Simulation summary

With PBEsol ΔSCF on r2SCAN+rVV10 geometries, we obtain for a surface Rh atom (bonded to 9 Rh, and to Ta of the adsorbate; 0.1 Å above the adsorbate-free surface's top heavy atom) beside intact adsorbed Ta(NMe2)5 on clean Rh(111) surface (at a coverage of 1.01/nm²) (remark: its lab check passed, but had no case like this; at best metastable, as a reacted form is lower) an EB(Rh 3d5/2) (EF = 0, calibrated to one experimental line) of 306.81 eV and a Rh 3d5/2 BE shift from the substrate signal of -0.41 eV.